| formula | symmetry | case | theory | result | measured |
|---|---|---|---|---|---|
| Pb7Ge4Si | P3m1, no. 156 | - | PET-OMat-S (machine-learned potential) | bulk modulus B0 34 GPa | - |
| Y3As2Bi | P-3m1, no. 164 | +1.6% equibiaxial strain in (0001) | r²SCAN | mean atomic volume 27.3 A^3/atom | - |
| Hg3SSe2 | P31m, no. 157 | - | PBEsol | computed energy gap 0.00 eV | - |
| KTaO3 | Pm-3m, no. 221 | starting from the Pm-3m structure | DSH | computed energy gap 4.22 eV | band gap = 3.5 eV (perovskite, approximate) |
| CsKBi2O5 | P1, no. 1 | - | DD-RSH-CAM | computed energy gap 3.38 eV | - |
| Sc2InN3 | P-3m1, no. 164 | -3.6% equibiaxial strain in (0001) | evGW@r2SCAN | computed energy gap 2.06 eV | - |
| Pb4SnTe5 | R-3m, no. 166 | -3% equibiaxial strain in (0001) | r²SCAN | mean atomic volume 33.3 A^3/atom | - |
| Ni6Ge2Si | P-62m, no. 189 | -1% equibiaxial strain in (0001) | PBEsol | mean atomic volume 11.3 A^3/atom | - |
| B1 AlN | - | - | HSE06 | computed energy gap 6.07 eV | AlN (hexagonal, P63mc): band gap = 6.0 eV |
| Cu2MoBr6 | R-3, no. 148 | - | HSE06+D3(BJ) | lowest ω_opt(Γ) (< 0 if imaginary) 43.55 cm^-1 | - |
| RuO4 | I-42m, no. 121 | - | HSE06+D3 | lowest ω_opt(Γ) (< 0 if imaginary) 80.28 cm^-1 | - |
| Cd2HgZnS4 | P-4m2 | - | PET-MAD-S 1.6 (machine-learned potential) | C44 27.45 GPa; polycrystalline Poisson's ratio ν (Hill average) 0.360; polycrystalline longitudinal elastic wave velocity vl 4.038 km/s; polycrystalline transverse sound velocity 1.887 km/s; Debye temperature (elastic) 219.3 K | - |
| BaPdSi3 | I4mm | - | r²SCAN | out-of-plane (c-axis) ρλ product 23.84 10⁻¹⁶ Ω m² | - |
| Nb2CoRh5 | I4/mmm, no. 139 | - | HSE06 | average DOS within approximately ±0.4 eV of the Fermi level 0.403 states/eV per atom; mixing energy relative to NbRh3 and NbCo3 in the Pm-3m structure 20.16 meV per atom | - |
| zinc-blende BeS | F-43m | +1% biaxial strain in the (110) plane | PET-MAD-S 1.6 (machine-learned potential) | E(ε) − E(0) 2.043 meV per atom; avg. in-plane stress (+ = tension) 2.193 GPa | - |
| ZnZr3 | Pmmn, no. 59 | - | SCAN | average DOS within approximately ±0.2 eV of the Fermi level 0.937 states/eV per atom | - |
| CuNi5B6 | Cm, no. 8 | - | PET-OMat-S (machine-learned potential) | lowest ω_opt(Γ) (< 0 if imaginary) 146.1 cm^-1 | - |
| In3Ga2P2Sb3 | C2, no. 5 | +0.8% equibiaxial strain in (010) | evGW@r2SCAN | computed energy gap 0.84 eV | - |
| Al2TeS2 | Cc | - | PET-OMat-S (machine-learned potential) | polycrystalline transverse sound velocity 2.453 km/s; Debye temperature (elastic) 276.7 K | - |
| Rb2LiAlH6 | P-3m1 | - | TASK | computed energy gap 5.16 eV | - |
| CdHg4STe4 | Imm2, no. 44 | - | LAK | computed energy gap 0.00 eV | - |
| Pt2SnPdSe8 | P-1, no. 2 | - | HSE06+D3(BJ) | E_f -0.42 eV atom⁻¹ | - |
| YSc2S3 | P-3m1 | - | LDA | computed energy gap 0.00 eV | - |
| MgCd3HgS5 | R3m | - | PET-OMat-S+D3(BJ) (machine-learned potential) | bulk modulus B0 57 GPa | - |